Computed values

Ti3C2Cl (space group P-3m1, #164) by GGA-PBEsol => bulk modulus 157 GPa
NbRbO3 (space group R3m, #160) by r²SCAN (remark: with a line 73% as strong at 317 cm⁻¹) => strongest Raman line between 120 and 400 cm⁻¹ 294 cm⁻¹